Computed values

- Al₂O₃, film with its surfaces parallel to the (0001) planes, thickness ≈ 9 Å, Ga substituted for the outermost Al: GGA-PBEsol nearest-neighbor distance averaged over all atoms 1.822 Å, thickness excluding van der Waals radii 6.864 Å, nearest-neighbor distance between a substituted site and the rest of the film 1.763 Å
- Ag5Cl3Br2 (space group Immm), (100) surface, 7.8 Å film: GGA-PBEsol nearest-neighbor distance averaged over all atoms 2.615 Å, slab thickness d between the centres of the outermost atoms 6.377 Å, minimum nearest-neighbour distance 2.570 Å